{"compound": "famatinite Cu3SbS4", "space_group": "I-42m", "method": "r2SCAN meta-GGA", "K_0 [GPa]": 77}
{"compound": "molybdenum rhodium boride Mo2RhB2", "space_group": "Pnnm", "method": "r2SCAN meta-GGA", "K_0 [GPa]": 307}
{"compound": "intermetallic CaMg8Pd4", "space_group": "I4/mmm", "method": "r2SCAN meta-GGA", "K_0 [GPa]": 69}
{"compound": "BaRh2Si9", "space_group": "C2/c", "method": "r2SCAN meta-GGA", "K_0 [GPa]": 119}
{"compound": "HfTi3N2", "space_group": "Amm2", "method": "r²SCAN+rVV10", "K_0 [GPa]": 213}
{"compound": "Ho2PSe", "space_group": "Pmmn", "method": "r2SCAN meta-GGA", "K_0 [GPa]": 90}
{"compound": "intermetallic Y3RhGa3", "space_group": "Cmcm", "method": "r2SCAN meta-GGA", "K_0 [GPa]": 84}
{"compound": "olivine-type Li2ZnI4", "method": "r²SCAN+rVV10", "K_0 [GPa]": 19}
{"compound": "platinum chromium oxide PtCr2O8", "space_group": "C2/m", "method": "r²SCAN+D4", "K_0 [GPa]": 34}
{"compound": "hafnium niobium carbide HfNb2C3", "space_group": "C2/m", "method": "r2SCAN meta-GGA", "K_0 [GPa]": 291}
{"compound": "HgTe", "space_group": "F-43m", "method": "r²SCAN+rVV10", "K_0 [GPa]": 43, "measured": "bulk modulus 43 GPa (zincblende)"}
{"compound": "Zr3Cu4Si4", "space_group": "Immm", "method": "r2SCAN meta-GGA", "K_0 [GPa]": 156}